DFT results

amorphous InGaZnO4 quenched at 270 K/ps, O atom (bonded to 2 In and 1 Zn; 2.94 Å from the defect) at an O vacancy holding one H (charge +1; as H on metal; the missing O was bonded to 2 In and 2 Ga; nearest metals Ga at 1.8 Å, In at 2.1 Å, Ga at 2.3 Å, In at 2.5 Å and In at 3.6 Å)
functional: r²SCAN
remark: not checked against measurements; a learned potential made the glass; without the cell's charged background, about 0.2 eV higher per unit of positive charge; with the core hole its sign may differ
initial-state O 1s core-level binding energy shift relative to the O average in the defect-free film: -0.42 eV
initial-state O 1s core-level shift (CLS) from the same atom's binding energy in the pristine structure: 0.09 eV

CoCp(CO)2 adsorbed on bare Ti(0001), coverage 0.84 per nm², intact
functional: rev-vdW-DF2
remark: the program warned about an electronic state; partly dissociated, with a bond stretched by over 18%
shortest bond from adsorbate Co to surface Ti: 2.44 Å

titanium monosilicide (space group Pnma), B bound to the Ti vacancy, B next to 3 Si and 6 Ti, host Si displaced off the lattice sites, including the vacancy's formation, B taken from B2H6 with release of H2, removed Ti referred to the pure element
functional: r2SCAN+rVV10 on rescaled r2SCAN geometries
remark: not checked against measurements
solution energy E_sol excluding zero-point energy: 3.76 eV
impurity solution energy after r2SCAN zero-point correction: 3.41 eV

CsCl-type nickel monoaluminide, substitutional Pd impurity at the Ni site
functional: GGA-PBEsol
remark: not checked against measurements
hydrostatic strain-induced shift in formation energy at ΔV/V = -1.5%: 86 meV
hydrostatic strain-induced shift in formation energy at ΔV/V = +1.5%: -82 meV
formation energy shift under -2% in-plane biaxial strain on (001): 83 meV
formation energy shift under +2% in-plane biaxial strain on (001): -72 meV
formation energy change ΔE_form (uniaxial stress ∥ [100], -1% strain): 12 meV
formation energy change ΔE_form (uniaxial stress ∥ [100], +1% strain): -12 meV

solid molybdenum formation via MoCl4(g) + 4/3 NH3(g) → Mo(s) + 2/3 N2(g) + 4 HCl(g)
functional: rev-vdW-DF2
remark: this method missed its lab check, putting depositions too far uphill
reaction energy from total electronic energies: 1.59 eV
Gibbs free energy change at 200 °C for gaseous reactants and products each at 1 bar: -0.12 eV
Gibbs free energy change at 300 °C for gaseous reactants and products each at 1 bar: -0.39 eV
Gibbs free energy change at 400 °C for gaseous reactants and products each at 1 bar: -0.67 eV

gas-phase EI fragmentation pathway CHFBrI + e⁻ → CHFI + Br⁺ + 2e⁻
functional: PBE0-D3(BJ)//ωB97X-D3(BJ)
thermodynamic energy threshold E_thr at 0 K: 14.45 eV

the gas-phase reaction HfI4 + Si(NH2)3 → HfI3 + SiI(NH2)3, second reactant: a molecular model of a K centre, which is a threefold Si with an unpaired electron; surface modeled: silicon nitride
functional: PW6B95-D3(BJ)//ωB97X-D3(BJ)
remark: not checked against measurements; the saddle lies below the separated products; another of the model's groups binds in the highest saddle, which may lie too low; strong spin-orbit coupling is left out
enthalpy of activation at 298 K (doublet pathway, from separated reactants): -92.5 kJ mol⁻¹

V_O–2H complex near the interface of a-HfO2 on a-InGaZn4O7, d_int = 0.2 Å (in a-HfO2, from interface #1)
functional: r²SCAN
remark: one site in one model; one charge is only metastable; a nearby site is lower; a lower state of another sort isn't counted; includes a wider rearrangement of the stack; the same calculation in HSE06 missed its lab check
(+2/0) charge transition level above the VBM of amorphous InGaZn4O7: 2.75 eV

the Σ19 (331)[1-10] symmetric tilt grain boundary in L12 Al3Sc
functional: r²SCAN
minimum Al-Al distance: 2.63 Å
shortest Al-Sc contact: 2.78 Å
minimum Sc-Sc distance: 3.85 Å

reaction C2F3Br(g) + e⁻ → CF2CBr⁺(g) + F(g) + 2e⁻, parent molecule: bromotrifluoroethylene
functional: CCSD(T)//ωB97X-D3(BJ)
remark: a ground state's spin is unsure
thermodynamic energy threshold E_thr at 0 K: 14.22 eV

non-crystalline SiC hydrogenated to 42 at.% H (cell formula Si40C44H60), one CO2 molecule, guest at the saddle point, in the migration bottleneck of one glass model, centred 1.48 Å from the nearest atom before gas insertion, tightest contact C to H 2.00 Å
functional: r2SCAN+rVV10
remark: the glass is a bond-switching model; for the intact gas, which may also react with the glass
highest harmonic vibrational wavenumber of the guest in the rigid glass: 2400 cm-1
2nd highest harmonic normal-mode frequency of the gas species with the glass network fixed: 1340 cm-1
harmonic vibrational frequency of the guest's 3rd highest mode with the glass atoms frozen: 610 cm-1
4th highest guest harmonic frequency in the frozen-host approximation: 520 cm-1
5th highest guest harmonic frequency in the frozen-host approximation: 270 cm-1
6th highest guest harmonic frequency in the frozen-host approximation: 220 cm-1

bilayer of α-In2Se3-type Ga2S3 (fourfold side down) in AbBcA AcCbA stacking, atomic planes listed from the bottom, A/B/C for anions and a/b/c for cations
functional: HSE06-D3(BJ) on r2SCAN+rVV10 geometries
remark: not checked against measurements
electrostatic potential step Δφ across the slab (vacuum above minus below): -3316.7 mV

amorphous indium-gallium oxide (3:1 In:Ga), O atom (bonded to 4 In; 3.33 Å from the defect) at interstitial H (charge +1; as a hydroxyl; nearest metals In at 2.4 Å, Ga at 2.7 Å, In at 2.7 Å, In at 2.8 Å and In at 2.9 Å)
functional: r²SCAN
remark: such values missed their lab check; a learned potential made the glass; the sign means little, as η is near 1
¹⁷O quadrupole coupling constant (C_Q): 1.80 MHz
quadrupolar asymmetry parameter η_Q: 0.91

(Ca, W) co-doped monoclinic Hf0.5Zr0.5O2 (P21/c) with 6.25% Ca and 6.25% W on the cation sites, zero external stress, random alloy modelled by one Hf14Zr14Ca2W2O64 SQS
functional: r2SCAN+rVV10
mean strain-clamped static permittivity, electronic plus ionic: 19.7
lowest eigenvalue of the clamped static dielectric tensor: 16.0
intermediate principal value of the clamped static dielectric tensor: 21.0
maximum principal static dielectric constant, strain-clamped: 22.2

H-terminated Si(110) (one H per surface Si atom), etch step (*Si)(*SiH)2Si(OH) + H2O(g) + H2O(g) → (*SiH)2Si(OH)2 + *SiH + H2O(g) (H2O breaking the Si-Si back bond, with a second H2O as the proton's relay), 1.25 nm² surface cell
functional: HSE06-D3(BJ)//r2SCAN+rVV10 with a CCSD(T) cluster correction
remark: not checked against measurements
coadsorption energy E_coads of both reactant molecules (negative = bound): -0.71 eV
E(separated products) − E(separated reactants): -0.46 eV
adsorbed product complex energy with respect to the isolated reactants: -0.86 eV
desorption energy of the gas-phase product: 0.40 eV

β-Si3N4 (space group P63/m), interstitial Pt, charge -1, spin 1/2, about C3h symmetry, nucleus: Si with 4 N at 1.72 to 1.74 Å, 3.97 Å from the atom with the most spin, mean of 6 alike
functional: DD-PBE0 on HSE06 geometries
remark: this charge is never the stable one
spin density integrated over the atom's Voronoi cell: 0.003 electrons